- RhAl (CsCl prototype), Σ5 (310)[001] symmetric tilt GB, P on Rh site, one solute atom per 0.84 nm²: RPBE (remark: not checked against measurements; the solute relaxes over 1 Å off that site) min E_seg vs. substitutional solute in bulk RhAl (E_seg < 0: segregation favored) -2.21 eV